{"compound": "the reaction SiH* → H* + Si* on Mo(110) precovered with 14.3 Si per nm²", "system": "1.12 nm² cell", "method": "RPBE//rev-vdW-DF2", "remark": "the surface itself rearranges; the layer rearranges into a higher form than its reference, and a lower one may exist", "reverse activation energy relative to the separately adsorbed products [eV]": 0.59}